Compound & Symmetry & Method & Cohesive energy [eV/atom] \\
\hline
FeCr2O4 & Fd-3m & r²SCAN & 5.43 \\